gas-phase protolysis transition state [Zn(C2H5)2···(CH3)3CNH2]‡ leading to Zn((CH3)3CNH)(C2H5) + C2H6, reaction path with spin multiplicity 1; ωB97X-D3(BJ); incipient H–C bond distance 1.47 angstrom; Mayer bond order between the bond-forming H and C atoms 0.46